Relaxed structures from a DFT study of an O vacancy near the interface of amorphous Al2O3 on β-Ga2O3(-201)

They can include metastable forms and reference structures, such as a clean host or a free molecule. Learned potentials proposed many of the starting structures, and made any amorphous part.

A reaction's end (Al48Ga60H2O161, charge +2), relaxed in r2SCAN:
271
Lattice="10.5862 0 0 0.3246 10.5813 0 0 0 25.3893" pbc="T T T"
Al 0.468 9.925 0.022
Ga 5.979 8.669 0.124
Ga 3.689 6.647 0.204
Ga 9.893 2.246 0.341
Ga 7.839 0.13 0.414
Ga 1.699 4.226 0.431
O 3.385 4.847 0.827
O 5.455 6.932 0.794
O 7.608 9.068 1.049
O 0.996 2.668 1.097
O 0.404 5.504 1.076
O 4.772 9.936 1.106
O 9.601 0.458 1.183
O 3.89 1.899 1.234
O 6.222 4.005 1.152
O 8.398 6.124 1.163
O 6.663 1.414 1.268
O 2.626 7.673 1.286
O 10.499 8.476 1.308
O 1.86 10.417 1.313
O 8.84 3.369 1.423
Ga 6.472 5.869 2.009
Ga 4.353 3.747 2.071
Ga 2.094 1.588 2.221
Ga 1.051 7.166 2.226
Ga 8.705 8.005 2.173
Ga 3.225 9.26 2.152
Ga 5.085 0.771 2.397
Ga 7.288 2.882 2.462
Ga 9.402 4.931 2.466
Ga 10.861 10.094 2.619
O 4.958 5.286 3.136
O 2.789 3.188 3.182
O 7.14 7.339 3.164
O 3.335 0.372 3.296
O 5.52 2.51 3.319
O 9.91 6.696 3.259
O 7.683 4.621 3.352
O 2.078 6.022 3.437
O 4.293 8.182 3.429
O 1.508 8.813 3.401
O 0.651 1.055 3.496
O 9.284 9.419 3.459
O 6.457 10.25 3.527
O 8.33 1.761 3.614
O 10.53 3.927 3.592
Ga 3.796 6.482 3.929
Ga 6.001 8.519 3.992
Ga 7.815 0.08 4.12
Ga 10.027 2.249 4.122
Ga 1.675 4.343 4.055
Ga 3.209 0.513 5.139
Ga 9.773 6.864 5.116
Ga 5.393 2.636 5.152
Ga 7.573 4.759 5.184
Ga 1.408 8.932 5.229
O 4.899 0.966 5.748
O 7.074 3.082 5.771
O 9.264 5.203 5.758
O 0.856 7.271 5.761
O 3.079 9.434 5.772
O 1.508 4.48 5.938
O 6.433 5.955 5.947
O 3.677 6.594 5.861
O 5.876 8.701 5.898
O 7.72 0.228 5.971
O 2.084 1.7 5.98
O 9.896 2.375 5.987
O 4.256 3.805 5.979
O 8.632 8.031 5.96
O 10.829 10.141 5.988
Ga 8.157 1.989 6.943
Ga 4.86 5.391 6.905
Ga 7.072 7.481 6.942
Ga 4.112 8.346 6.933
Ga 6.283 10.437 6.923
Ga 0.531 1.11 6.969
Ga 2.675 3.248 6.959
Ga 10.31 4.129 6.969
Ga 1.914 6.223 6.95
Ga 9.263 9.565 6.961
O 9.351 0.752 7.981
O 6.615 1.385 7.976
O 0.929 2.898 8.001
O 8.756 3.524 8.031
O 3.123 5.012 7.994
O 0.366 5.638 8.027
O 5.292 7.116 7.971
O 2.552 7.761 7.97
O 7.473 9.216 7.99
O 4.748 9.882 8.004
O 1.556 0.065 8.247
O 3.7 2.197 8.249
O 5.903 4.338 8.195
O 8.089 6.437 8.246
O 10.28 8.523 8.24
Ga 5.425 2.616 8.518
Ga 7.612 4.759 8.731
Ga 3.258 0.489 8.765
Ga 9.798 6.844 8.779
Ga 1.401 8.949 8.752
Ga 9.211 0.904 9.817
Ga 0.77 3.056 9.843
Ga 3.005 5.139 9.845
Ga 5.18 7.246 9.817
Ga 7.341 9.389 9.835
O 0.304 1.365 10.412
H 6.484 3.347 10.396
O 2.493 3.458 10.424
O 4.705 5.57 10.448
O 6.86 7.7 10.432
O 9.033 9.822 10.417
H 8.196 1.974 10.465
O 5.707 2.738 10.461
O 3.133 0.674 10.65
O 7.444 4.744 10.643
O 4.001 8.423 10.599
O 1.258 9.089 10.627
O 10.212 4.258 10.663
O 1.855 6.335 10.654
O 9.655 6.994 10.668
O 6.175 10.58 10.656
Ga 1.325 0.259 11.612
Ga 10.094 8.755 11.648
Ga 4.604 9.941 11.597
Ga 0.3 5.809 11.668
Ga 7.907 6.744 11.724
Ga 2.454 7.872 11.659
Ga 6.338 1.464 11.819
Ga 3.354 2.407 11.757
Ga 8.707 3.853 11.811
Ga 5.664 4.68 11.849
O 4.106 3.954 12.618
O 10.703 10.284 12.633
O 4.669 1.269 12.725
O 1.886 1.785 12.691
O 6.917 3.292 12.716
O 6.36 6.152 12.738
O 8.548 8.231 12.687
O 2.873 9.612 12.658
O 7.541 0.466 12.798
O 9.664 2.575 12.774
O 1.289 4.676 12.84
O 9.088 5.479 12.788
O 0.692 7.536 12.776
O 5.683 8.95 12.832
O 3.489 6.832 12.923
Ga 9.235 0.894 13.375
Ga 0.752 3.029 13.416
Ga 7.365 9.376 13.449
Ga 2.94 5.168 13.475
Ga 5.139 7.338 13.512
Al 2.76 9.76 14.441
Al 4.63 1.232 14.574
Al 6.888 3.389 14.578
Al 9.121 5.55 14.64
Al 0.55 7.673 14.614
O 4.425 10.166 14.912
O 6.28 1.76 14.952
O 8.555 3.906 15.022
O 1.267 0.281 15.135
O 10.767 5.998 15.104
O 9.066 0.997 15.184
O 0.697 2.943 15.223
O 5.659 4.557 15.186
O 2.152 8.26 15.16
O 2.87 5.069 15.267
O 7.984 6.722 15.317
O 5.307 7.401 15.337
O 7.242 9.526 15.265
O 3.488 2.343 15.355
O 9.963 8.782 15.402
Al 6.417 6.103 15.947
Al 1.815 1.74 16.031
Al 7.27 0.711 16.142
Al 4.041 3.919 16.12
Al 9.619 2.772 16.228
Al 5.535 9.084 16.194
Al 10.48 10.38 16.189
Al 1.342 5.185 16.47
Al 8.444 8.321 16.46
O 5.592 0.181 17.025
O 7.923 2.335 16.982
Al 2.318 8.342 16.988
O 0.082 1.411 17.124
O 10.456 4.206 17.187
O 1.478 6.809 17.334
O 6.728 8.112 17.347
O 3.929 9.084 17.255
O 8.689 10.243 17.25
O 2.635 4.194 17.43
O 6.931 5.261 17.393
O 1.02 9.501 17.445
O 2.575 1.066 17.553
O 5.08 3.532 17.653
O 9.295 7.201 17.706
Al 4.061 0.171 17.932
Al 6.961 3.414 18.098
Al 1.045 0.462 18.31
Al 8.214 5.936 18.38
Al 3.799 4.118 18.734
Al 0.317 7.413 18.711
Al 7.781 0.505 18.873
Al 10.21 4.094 18.932
O 8.455 4.239 18.982
O 6.624 1.898 19.141
Al 6.609 8.254 19.137
O 10.688 5.739 19.557
O 2.092 7.9 19.604
O 4.367 0.44 19.669
O 4.168 5.563 19.657
O 7.473 6.792 19.729
O 4.905 8.336 19.711
O 7.535 9.61 19.731
O 0.47 2.853 19.843
O 9.152 0.675 19.896
O 10.292 8.579 19.928
O 1.17 0.161 19.966
O 3.483 2.926 19.991
Al 3.593 7.172 20.126
Al 5.216 2.058 20.278
Al 1.939 3.053 20.821
Al 4.408 9.708 20.804
Al 10.532 1.259 20.923
O 5.815 3.71 20.948
Al 1.228 9.092 20.859
Al 9.059 9.58 20.895
Al 5.028 5.289 21.336
Al 0.324 5.808 21.312
Al 7.984 6.478 21.407
O 1.663 4.644 21.665
O 9.242 5.221 21.838
O 4.082 6.848 21.805
O 2.911 9.407 21.768
O 8.647 8.013 21.934
O 10.602 10.222 21.932
O 5.407 1.462 21.969
O 1.571 1.809 21.955
O 0.911 7.314 21.996
O 6.403 6.224 22.08
O 5.541 9.303 22.088
O 9.5 2.194 22.239
O 8.146 10.536 22.322
Al 6.161 0.054 22.75
Al 5.612 3.123 22.755
O 4.29 4.387 22.753
Al 5.483 7.627 22.831
Al 8.897 3.72 22.898
Al 9.26 0.635 23.223
Al 2.651 4.743 23.165
O 7.197 3.689 23.482
Al 3.106 9.391 23.56
Al 1.743 1.703 23.678
Al 0.985 7.355 23.732
Al 8.629 8.272 23.684
O 6.92 7.946 23.998
O 3.059 0.513 24.099
O 2.067 3.389 24.15
O 2.194 6.111 24.217
O 9.872 7.024 24.24
O 4.269 8.137 24.195
O 1.529 8.936 24.265
O 0.242 1.014 24.364
O 5.275 2.406 24.403
O 9.759 4.125 24.415
O 9.412 9.714 24.411
O 6.205 10.485 24.507
O 8.265 1.661 24.681
Al 4.492 0.962 25.134
Al 6.825 2.869 25.131
Al 9.59 5.642 25.293

A reaction's end (Al48Ga60H2O161, charge +2), relaxed in r2SCAN:
271
Lattice="10.5862 0 0 0.3246 10.5813 0 0 0 25.3893" pbc="T T T"
Al 0.468 9.924 0.021
Ga 5.979 8.668 0.124
Ga 3.689 6.644 0.204
Ga 9.892 2.243 0.34
Ga 7.838 0.127 0.415
Ga 1.7 4.223 0.433
O 3.385 4.845 0.829
O 5.454 6.93 0.793
O 0.994 2.665 1.095
O 0.403 5.501 1.077
O 7.607 9.065 1.05
O 4.773 9.934 1.105
O 9.601 0.455 1.183
O 3.891 1.897 1.234
O 6.22 4.002 1.152
O 8.397 6.123 1.161
O 6.661 1.412 1.268
O 2.624 7.67 1.286
O 10.496 8.475 1.311
O 1.861 10.413 1.311
O 8.839 3.365 1.423
Ga 6.471 5.867 2.006
Ga 4.353 3.745 2.075
Ga 3.226 9.258 2.15
Ga 2.095 1.583 2.217
Ga 1.05 7.165 2.229
Ga 8.702 8.004 2.177
Ga 5.085 0.772 2.401
Ga 7.285 2.877 2.462
Ga 9.406 4.928 2.461
Ga 10.858 10.089 2.619
O 4.96 5.287 3.137
O 2.786 3.185 3.175
O 7.138 7.336 3.169
O 3.335 0.368 3.295
O 5.52 2.509 3.327
O 7.682 4.621 3.342
O 9.907 6.695 3.26
O 2.078 6.02 3.438
O 4.292 8.18 3.427
O 1.506 8.809 3.401
O 0.653 1.049 3.49
O 9.279 9.421 3.465
O 6.457 10.247 3.527
O 8.328 1.757 3.613
O 10.529 3.926 3.592
Ga 3.796 6.481 3.929
Ga 5.998 8.52 3.995
Ga 7.809 0.08 4.13
Ga 10.029 2.242 4.11
Ga 1.677 4.339 4.053
Ga 3.213 0.506 5.137
Ga 9.767 6.868 5.117
Ga 5.389 2.638 5.168
Ga 7.575 4.756 5.166
Ga 1.406 8.93 5.229
O 4.902 0.963 5.746
O 7.077 3.084 5.768
O 9.261 5.206 5.758
O 0.853 7.269 5.762
O 3.077 9.43 5.772
O 4.233 3.821 5.941
O 1.506 4.476 5.936
O 3.681 6.597 5.861
O 5.872 8.699 5.899
O 7.704 0.238 5.986
O 2.091 1.695 5.979
O 9.905 2.358 5.971
O 6.448 5.933 5.982
O 8.627 8.039 5.959
O 10.822 10.134 5.988
Ga 8.144 1.977 6.941
Ga 10.338 4.115 6.936
Ga 4.846 5.378 6.903
Ga 7.061 7.499 6.938
Ga 4.114 8.341 6.935
Ga 0.53 1.108 6.96
Ga 2.693 3.237 6.961
Ga 1.909 6.224 6.95
Ga 9.261 9.564 6.968
Ga 6.271 10.466 6.955
O 9.344 0.746 7.981
O 6.597 1.421 8.02
O 0.937 2.893 7.997
O 8.79 3.504 7.982
O 3.12 5.015 7.984
O 0.361 5.631 8.03
O 5.295 7.112 7.982
O 2.55 7.759 7.97
O 7.468 9.224 7.994
O 4.742 9.878 8.001
O 1.547 0.063 8.241
O 3.718 2.194 8.243
O 5.877 4.314 8.191
O 8.086 6.455 8.249
O 10.276 8.515 8.246
Ga 7.611 4.748 8.525
Ga 3.251 0.493 8.747
Ga 5.416 2.617 8.721
Ga 9.8 6.836 8.796
Ga 1.399 8.948 8.751
Ga 9.203 0.899 9.816
Ga 0.769 3.064 9.839
Ga 2.995 5.151 9.832
Ga 5.196 7.231 9.832
Ga 7.349 9.384 9.838
O 0.29 1.377 10.409
O 2.483 3.48 10.418
H 6.876 3.724 10.405
O 6.886 7.684 10.439
O 9.041 9.813 10.42
H 8.132 1.92 10.461
O 7.495 4.494 10.466
O 4.697 5.558 10.451
O 3.131 0.654 10.63
O 5.462 2.796 10.63
O 1.852 6.353 10.645
O 4.023 8.416 10.609
O 1.266 9.096 10.627
O 6.181 10.579 10.638
O 10.218 4.268 10.678
O 9.636 6.996 10.687
Ga 1.344 0.281 11.604
Ga 4.615 9.95 11.605
Ga 3.443 2.4 11.676
Ga 0.309 5.824 11.661
Ga 2.47 7.882 11.657
Ga 10.117 8.775 11.652
Ga 6.325 1.499 11.769
Ga 7.905 6.835 11.811
Ga 8.745 3.846 11.853
Ga 5.565 4.582 11.853
O 1.941 1.802 12.646
O 10.72 10.302 12.632
O 4.682 1.217 12.735
O 6.952 3.336 12.716
O 4.053 3.933 12.701
O 6.34 6.106 12.656
O 8.568 8.291 12.733
O 2.882 9.61 12.656
O 7.534 0.508 12.781
O 9.7 2.571 12.785
O 9.045 5.499 12.778
O 0.689 7.544 12.777
O 5.703 8.925 12.816
O 1.26 4.699 12.86
O 3.486 6.829 12.924
Ga 9.235 0.898 13.372
Ga 0.806 3.011 13.405
Ga 2.909 5.183 13.499
Ga 5.153 7.309 13.489
Ga 7.349 9.437 13.454
Al 2.769 9.759 14.439
Al 4.632 1.234 14.567
Al 6.893 3.402 14.58
Al 9.122 5.553 14.646
Al 0.548 7.68 14.616
O 4.433 10.163 14.914
O 6.281 1.775 14.953
O 8.566 3.908 15.018
O 1.278 0.284 15.132
O 10.764 6.007 15.105
O 9.068 0.999 15.182
O 0.712 2.941 15.215
O 5.664 4.57 15.189
O 2.152 8.262 15.159
O 2.866 5.084 15.29
O 7.982 6.728 15.307
O 5.316 7.403 15.315
O 7.24 9.545 15.269
O 3.495 2.343 15.364
O 9.964 8.789 15.406
Al 1.825 1.741 16.033
Al 6.419 6.117 15.957
Al 7.268 0.722 16.146
Al 4.045 3.922 16.123
Al 9.628 2.772 16.22
Al 5.532 9.091 16.183
Al 10.485 10.385 16.188
Al 1.347 5.186 16.478
Al 8.447 8.33 16.461
O 5.593 0.184 17.029
O 7.928 2.341 16.979
Al 2.319 8.344 16.987
O 0.086 1.413 17.121
O 10.46 4.205 17.183
O 1.478 6.812 17.337
O 6.724 8.106 17.338
O 3.931 9.081 17.253
O 8.688 10.247 17.251
O 2.634 4.188 17.441
O 6.941 5.263 17.392
O 1.022 9.505 17.445
O 2.578 1.065 17.557
O 5.085 3.538 17.655
O 9.295 7.204 17.704
Al 4.063 0.169 17.934
Al 6.966 3.416 18.097
Al 1.046 0.464 18.311
Al 8.222 5.936 18.382
Al 3.802 4.116 18.738
Al 0.319 7.414 18.712
Al 7.781 0.503 18.875
Al 10.213 4.09 18.929
O 8.459 4.237 18.983
O 6.627 1.898 19.14
Al 6.608 8.251 19.132
O 10.687 5.738 19.555
O 2.092 7.899 19.606
O 4.37 0.438 19.671
O 4.168 5.562 19.66
O 7.474 6.792 19.728
O 4.905 8.334 19.71
O 7.534 9.606 19.728
O 0.472 2.85 19.842
O 9.152 0.673 19.898
O 10.293 8.578 19.928
O 1.17 0.16 19.967
O 3.487 2.923 19.994
Al 3.593 7.17 20.127
Al 5.219 2.056 20.278
Al 1.941 3.05 20.82
Al 4.41 9.706 20.805
Al 10.532 1.257 20.924
O 5.817 3.709 20.949
Al 1.229 9.091 20.86
Al 9.059 9.578 20.895
Al 5.029 5.287 21.337
Al 0.324 5.805 21.31
Al 7.984 6.477 21.406
O 1.663 4.642 21.663
O 9.242 5.22 21.837
O 4.083 6.847 21.806
O 2.912 9.406 21.769
O 8.647 8.012 21.934
O 10.602 10.22 21.932
O 5.409 1.46 21.969
O 1.57 1.808 21.956
O 0.911 7.311 21.995
O 6.404 6.223 22.08
O 5.542 9.301 22.089
O 9.499 2.193 22.239
O 8.146 10.534 22.321
Al 6.162 0.052 22.75
Al 5.612 3.121 22.755
O 4.29 4.386 22.753
Al 5.483 7.625 22.832
Al 8.896 3.719 22.898
Al 9.259 0.633 23.223
Al 2.651 4.741 23.165
O 7.196 3.688 23.482
Al 3.106 9.39 23.56
Al 1.743 1.701 23.679
Al 0.985 7.353 23.731
Al 8.629 8.27 23.684
O 6.92 7.944 23.999
O 3.06 0.512 24.1
O 2.067 3.388 24.15
O 2.194 6.109 24.217
O 9.873 7.023 24.24
O 4.269 8.136 24.195
O 1.529 8.933 24.264
O 0.242 1.012 24.363
O 5.274 2.403 24.403
O 9.758 4.124 24.414
O 9.411 9.712 24.411
O 6.206 10.482 24.507
O 8.264 1.659 24.681
Al 4.493 0.958 25.136
Al 6.824 2.866 25.131
Al 9.589 5.641 25.292

A reaction's end (Al48Ga60H2O161, charge +2), relaxed in r2SCAN:
271
Lattice="10.5862 0 0 0.3246 10.5813 0 0 0 25.3893" pbc="T T T"
Al 0.458 9.937 0.024
Ga 5.971 8.678 0.122
Ga 3.684 6.653 0.198
Ga 9.883 2.258 0.34
Ga 7.829 0.139 0.416
Ga 1.692 4.235 0.429
O 3.377 4.855 0.83
O 5.448 6.941 0.795
O 0.986 2.679 1.098
O 0.397 5.516 1.077
O 7.598 9.078 1.053
O 4.762 9.943 1.108
O 9.592 0.467 1.186
O 3.881 1.906 1.238
O 6.215 4.012 1.153
O 8.39 6.133 1.167
O 6.651 1.422 1.271
O 2.621 7.676 1.286
O 10.486 8.487 1.317
O 1.85 10.427 1.318
O 8.832 3.378 1.428
Ga 6.467 5.878 2.005
Ga 4.345 3.751 2.073
Ga 3.219 9.266 2.147
Ga 2.081 1.596 2.223
Ga 1.044 7.168 2.218
Ga 8.696 8.021 2.18
Ga 5.076 0.783 2.399
Ga 7.272 2.896 2.462
Ga 9.392 4.941 2.466
Ga 10.846 10.107 2.626
O 4.958 5.29 3.128
O 2.78 3.192 3.18
O 7.135 7.346 3.168
O 3.325 0.375 3.301
O 5.511 2.516 3.333
O 9.905 6.707 3.266
O 7.678 4.63 3.36
O 2.07 6.031 3.448
O 4.284 8.19 3.44
O 1.506 8.816 3.387
O 0.635 1.073 3.499
O 9.264 9.439 3.47
O 6.442 10.256 3.527
O 8.313 1.775 3.609
O 10.523 3.943 3.591
Ga 3.799 6.479 3.921
Ga 5.997 8.525 3.995
Ga 7.79 0.105 4.125
Ga 10.003 2.27 4.113
Ga 1.671 4.345 4.055
Ga 3.231 0.499 5.142
Ga 9.783 6.851 5.121
Ga 5.394 2.639 5.177
Ga 7.576 4.757 5.194
Ga 1.427 8.915 5.205
O 4.91 0.96 5.754
O 7.077 3.085 5.782
O 9.27 5.199 5.767
O 3.697 6.579 5.848
O 0.86 7.277 5.784
O 3.075 9.431 5.796
O 1.502 4.461 5.941
O 5.893 8.706 5.903
O 10.834 10.131 5.918
O 7.696 0.262 5.984
O 2.105 1.68 6
O 9.873 2.387 5.984
O 4.243 3.812 5.967
O 6.444 5.949 5.972
O 8.649 8.02 5.981
Ga 0.516 1.117 6.872
Ga 4.879 5.362 6.929
Ga 1.935 6.175 6.906
Ga 4.166 8.324 6.888
Ga 9.258 9.582 6.878
Ga 8.12 2.02 7.006
Ga 2.695 3.236 6.99
Ga 10.301 4.134 6.996
Ga 7.076 7.482 6.971
Ga 6.271 10.48 6.982
O 9.393 0.706 7.915
O 0.907 2.881 8.004
O 3.117 4.991 7.981
O 0.366 5.677 8.025
O 5.317 7.122 7.969
O 2.641 7.671 7.952
O 7.489 9.25 7.998
O 4.708 9.885 8.002
O 6.591 1.435 8.054
O 8.746 3.537 8.062
O 5.9 4.321 8.24
O 1.455 0.024 8.309
O 3.713 2.179 8.255
O 8.107 6.446 8.258
O 10.324 8.62 8.309
Ga 3.213 0.493 8.777
Ga 5.406 2.635 8.774
Ga 7.595 4.772 8.786
Ga 9.802 6.884 8.804
Ga 1.551 8.799 8.768
Ga 9.999 0.093 9.509
Ga 0.707 3.049 9.85
Ga 2.949 5.18 9.832
Ga 5.15 7.298 9.817
Ga 7.352 9.463 9.846
H 8.029 2.127 10.032
O 2.425 3.508 10.406
O 4.644 5.628 10.412
O 6.831 7.767 10.417
O 0.292 1.356 10.472
O 9.045 9.834 10.482
H 8.358 1.8 10.621
O 1.807 6.416 10.623
O 3.94 8.472 10.581
O 1.181 9.18 10.587
O 5.844 0.051 10.651
O 3.11 0.671 10.651
O 5.359 2.779 10.663
O 10.174 4.27 10.666
O 7.472 4.857 10.677
O 9.643 7.017 10.684
Ga 4.602 9.975 11.61
Ga 1.361 0.326 11.724
Ga 3.457 2.463 11.654
Ga 5.674 4.57 11.656
Ga 0.281 5.82 11.668
Ga 7.843 6.729 11.689
Ga 2.44 7.894 11.704
Ga 10.049 8.74 11.757
Ga 6.259 1.533 11.854
Ga 8.691 3.911 11.871
O 4.123 3.983 12.63
O 1.957 1.865 12.671
O 6.966 3.268 12.709
O 6.312 6.087 12.669
O 8.484 8.214 12.702
O 2.845 9.616 12.677
O 10.704 10.295 12.676
O 7.519 0.488 12.761
O 4.635 1.204 12.772
O 9.684 2.59 12.751
O 1.288 4.721 12.837
O 9.103 5.514 12.815
O 0.688 7.569 12.794
O 5.655 8.932 12.815
O 3.462 6.856 12.938
Ga 9.207 0.924 13.356
Ga 0.779 3.057 13.399
Ga 7.323 9.407 13.433
Ga 2.964 5.165 13.47
Ga 5.155 7.287 13.48
Al 2.764 9.747 14.47
Al 4.614 1.227 14.595
Al 6.873 3.403 14.564
Al 0.553 7.674 14.643
Al 9.118 5.56 14.656
O 4.422 10.154 14.934
O 6.268 1.774 14.952
O 8.543 3.914 15.021
O 1.27 0.284 15.133
O 10.765 6.004 15.119
O 9.053 1.008 15.173
O 0.689 2.945 15.208
O 5.652 4.562 15.196
O 2.151 8.255 15.186
O 2.862 5.069 15.267
O 7.978 6.728 15.329
O 5.311 7.401 15.313
O 7.23 9.543 15.254
O 3.482 2.344 15.376
O 9.956 8.786 15.403
Al 6.407 6.107 15.948
Al 1.807 1.747 16.028
Al 7.263 0.72 16.134
Al 4.036 3.925 16.122
Al 9.611 2.775 16.216
Al 5.526 9.085 16.184
Al 10.471 10.387 16.181
Al 1.342 5.188 16.471
Al 8.433 8.328 16.455
O 5.586 0.188 17.025
O 7.92 2.335 16.989
Al 2.314 8.343 17.016
O 0.075 1.415 17.115
O 10.452 4.206 17.182
O 8.682 10.248 17.243
O 1.467 6.81 17.345
O 6.717 8.12 17.342
O 3.926 9.083 17.268
O 2.629 4.202 17.437
O 6.918 5.269 17.398
O 1.008 9.506 17.446
O 2.566 1.067 17.555
O 5.074 3.536 17.659
O 9.283 7.208 17.708
Al 4.056 0.176 17.931
Al 6.953 3.42 18.095
Al 1.035 0.467 18.305
Al 8.202 5.944 18.38
Al 3.793 4.126 18.737
Al 0.3 7.417 18.709
Al 7.773 0.516 18.864
Al 10.202 4.1 18.925
O 8.447 4.247 18.982
O 6.617 1.907 19.145
Al 6.601 8.264 19.131
O 10.678 5.745 19.558
O 2.09 7.915 19.599
O 4.36 0.447 19.67
O 4.16 5.571 19.662
O 7.464 6.802 19.729
O 4.901 8.343 19.717
O 7.527 9.62 19.726
O 0.459 2.861 19.844
O 9.141 0.682 19.895
O 10.285 8.585 19.929
O 1.159 0.171 19.964
O 3.477 2.934 19.996
Al 3.587 7.18 20.127
Al 5.209 2.065 20.278
Al 1.93 3.059 20.818
Al 4.4 9.716 20.804
Al 10.521 1.268 20.919
Al 1.221 9.103 20.854
Al 9.049 9.59 20.89
O 5.807 3.718 20.953
Al 5.02 5.297 21.337
Al 0.315 5.814 21.31
Al 7.975 6.487 21.405
O 1.653 4.651 21.665
O 9.232 5.231 21.841
O 4.073 6.856 21.808
O 2.902 9.417 21.769
O 8.639 8.022 21.933
O 10.592 10.231 21.931
O 5.398 1.47 21.972
O 1.561 1.817 21.955
O 0.904 7.319 21.995
O 6.395 6.233 22.082
O 5.529 9.313 22.093
O 9.49 2.203 22.241
O 8.137 10.542 22.325
Al 6.152 0.063 22.75
Al 5.602 3.131 22.755
O 4.282 4.398 22.758
Al 5.474 7.635 22.83
Al 8.887 3.73 22.898
Al 9.252 0.642 23.221
Al 2.642 4.751 23.163
O 7.188 3.697 23.484
Al 3.097 9.399 23.559
Al 1.734 1.711 23.677
Al 0.976 7.364 23.73
Al 8.62 8.284 23.681
O 6.912 7.956 23.999
O 3.049 0.521 24.102
O 2.059 3.397 24.15
O 2.184 6.117 24.219
O 9.864 7.036 24.242
O 4.26 8.144 24.197
O 1.521 8.943 24.269
O 0.233 1.023 24.366
O 5.264 2.415 24.405
O 9.749 4.134 24.418
O 9.403 9.724 24.414
O 6.196 10.494 24.509
O 8.255 1.671 24.685
Al 4.483 0.97 25.134
Al 6.816 2.876 25.129
Al 9.581 5.652 25.293
